First-principles data

With rev-vdW-DF2, we obtain for a (11$\bar{2}$0)-oriented surface of In$_3$Se (space group No. 166) (d$_{slab}$ = 9.8 Å) a work function Φ of 4.13 eV.
With DFT (PBEsol), we obtain for the (110) surface of Co4Ga3Al (space group P4/mmm) (6.0 Å film) a work function Φ of 4.93 eV.
With r2SCAN+rVV10, we obtain for a (110)-oriented surface of Ga$_3$FeSc$_4$ (space group No. 123) (d$_{slab}$ = 4.5 Å) a work function Φ of 3.50 eV.
With hybrid DFT (HSE06), we obtain for a (010)-oriented surface of Sn$_5$In$_4$ (space group No. 12) (d$_{slab}$ = 9.6 Å) a work function Φ of 4.03 eV.